First-principles data

Formula; Space group; Method; Remark; Heat of formation [eV/atom]; experiment
Ta2Hf2Ru; I4/mmm, no. 139; HSE06 hybrid DFT; doubtful: it includes the strain energy of another functional's geometry; -0.2; -
LiTlGeF6; P312; HSE06 hybrid DFT; -; -2.6; -
Ca3Al4Sn2; P-62m, no. 189; GGA-PBEsol; -; -0.4; -
Mo2RhIr; Pmmm, no. 47; PET-OMAD-S (machine-learned potential); -; -0.2; -
TaMoNiPt; Pmmm, no. 47; HSE06 hybrid DFT; -; -0.3; -
Zn2TiSnO6; R3, no. 146; SevenNet-0+D3(BJ) (machine-learned potential); -; -2.0; -
NiCu2Al; P4/mmm, no. 123; r2SCAN+rVV10; -; -0.3; -
Ga6N2P2SbAs; P1; r2SCAN meta-GGA; -; -0.3; -
KLiCdTe2; I-4m2, no. 119; PET-OMAD-S (machine-learned potential); -; -0.8; -
Ga2Al2BP5; R3m; PET-OMAD-S (machine-learned potential); -; -0.3; -
Sb2Se3; P-3m1, no. 164; rVV10; -; -0.2; Sb2Se3 (Pnma): formation enthalpy -127.7 kJ/mol, or -0.2647 eV/atom (298 K)
hexagonal ZrO; P-62m, no. 189; OFR2; -; -2.8; -
InB4PSb4; I-4, no. 82; PET-OMAD-S (machine-learned potential); -; 0.3; -
HfCo2Cu; P4/mmm, no. 123; BLYP; -; -0.2; -
InTaO4; C2/m, no. 12; optB86b-vdW; doubtful: it includes the strain energy of another functional's geometry; -2.5; -
LiKPdH2; I4mm; r2SCAN meta-GGA; -; -0.3; -
BiGaSeO6; P312, no. 149; r2SCAN+D3(BJ); -; -1.3; -
Cs2AlH5; P4/mmm, no. 123; DFT-LDA; -; -0.4; -
SnCuS2; Pmna, no. 53; r2SCAN meta-GGA; -; -0.1; -
Mg2Zn3S4Te; R3m, no. 160; mBEEF; doubtful: it includes the strain energy of another functional's geometry; -1.0; -
BaCu2Si; P6_3/mmc, no. 194; OFR2; -; -0.3; -
CuSiO3; Pmma, no. 51; GGA-PBEsol; "not the ground state; doubtful: it includes the strain energy of another functional's geometry"; -1.9; -
Pd3B; P6322; OFR2; -; -0.3; -
Sc3HgGa2; P4/mmm, no. 123; PET-OMAD-S (machine-learned potential); -; -0.6; -
W3Ru; Pm-3n, no. 223; HSE06 hybrid DFT; doubtful: it includes the strain energy of another functional's geometry; 0.1; -
B3Al4P3As4; R3m, no. 160; r2SCAN+rVV10; doubtful: it includes the strain energy of another functional's geometry; -0.2; -
Sc3Pd2Ga3Si; P-62m, no. 189; DFT-LDA; -; -0.8; -
Ag3Sn4; R-3m, no. 166; DFT-LDA; doubtful: it includes the strain energy of another functional's geometry; 0.0; -
HfTi2In; Pmmm; DFT-LDA; -; -0.1; -
ZnGa2PbN4; Pmm2; rVV10; doubtful: it includes the strain energy of another functional's geometry; 0.0; -
NbRh; P2/m, no. 10; PET-OMat-S (machine-learned potential); -; -0.4; -
Mn2InSn; P4/mmm, no. 123; GGA-PBEsol; not the ground state; 0.3; -